DFT results

Hf4ZrC2N3 in #44, biaxially strained by +1% in the (001) plane, cell otherwise fixed; vdW-DF-cx; average DOS within approximately ±0.2 eV of the Fermi level 0.274 states/eV per atom
GaBNP in #8, constrained to the AlBNP lattice; DFT (PBEsol); average DOS within approximately ±0.2 eV of the Fermi level 0.134 states/eV per atom
Ti2PbCN2 in #156, constrained to the Ti2SnCN2 lattice; DFT (PBE) (remark: doubtful); average DOS within approximately ±0.2 eV of the Fermi level 0.122 states/eV per atom
WC-type NbN, under uniaxial strain of +1% in the [0001] direction, other dimensions fixed; DFT (r2SCAN); average DOS within approximately ±0.2 eV of the Fermi level 0.077 states/eV per atom; total energy per atom referenced to zero strain 2.656 meV per atom; uniaxial stress (tension positive) 7.851 GPa
perovskite-type Mn4C in Pm-3m; TPSS (remark: doubtful); average DOS within approximately ±0.2 eV of the Fermi level 0.725 states/eV per atom; maximum local spin moment 3.507 μ_B
CaF2-type CoSi2, uniaxial strain ∥ [111]: +2%; DFT (r2SCAN); average DOS within approximately ±0.2 eV of the Fermi level 0.327 states/eV per atom; mean magnitude of the group velocity on the Fermi surface 7.706 10⁵ m/s; total energy per atom referenced to zero strain 3.393 meV per atom; uniaxial stress (tension positive) 4.667 GPa
WCrP2Cl2 in P-6m2; DFT (PBEsol); average DOS within approximately ±0.2 eV of the Fermi level 0.824 states/eV per atom
PdAuSn8 in #21; DFT-LDA (remark: doubtful); average DOS within approximately ±0.2 eV of the Fermi level 0.422 states/eV per atom